{"formula": "gas-phase reaction Cu(hfac)(cod) → Cu(hfac) + cod", "case": "cod: 1,5-cyclooctadiene, hfac: hexafluoroacetylacetonate", "xc": "a collision-limit estimate on ωB97M(2)//PBE0-D3(BJ) with Lindemann falloff", "remark": "not checked against measurements", "log10 of an upper bound on the rate constant in s⁻¹ (300 °C, in 100 Pa of N2)": 1.1}
{"formula": "gas-phase reaction AlH2Br → AlH + HBr", "xc": "ωB97M-V//PBE0-D3(BJ)", "remark": "this method missed its lab check on main-group barriers", "activation enthalpy at 298 K (one step) [kJ/mol]": 282.6}
{"formula": "H-terminated Si(110) (except at the reaction site)", "case": "reaction GeH3SiH3(g) → GeH2SiH3* + H* (dissociative adsorption) at two bonded surface atoms (bare Si and bare Si), periodic cell with a 1.25 nm² cross section", "xc": "transition-state theory on HSE06-D3(BJ)//r2SCAN+rVV10 with a CCSD(T) cluster correction", "remark": "r2SCAN+rVV10 missed its lab check on barriers", "log10 of the rate constant of crossing the barrier in s⁻¹ (from the adsorbed state, 800 °C)": 10.5, "log10 of the rate constant of crossing the barrier in s⁻¹ (from the adsorbed state, 1000 °C)": 10.8}
{"formula": "amorphous Ta2O5 with 4.7 OH per nm², carrying the product of O-H* + Ru(dmbd)(CO)3 → O-Ru(CO)3(dmbd·H)*", "case": "H2 adsorbed, lateral cell area: 1.27 nm²", "xc": "optB88-vdW//r2SCAN+rVV10", "remark": "not checked against measurements; one patch of a glass that a learned potential made; the precursor's own reaction is doubtful; the slab has a lower form", "molecular adsorption energy (negative if bound) [eV]": -0.15}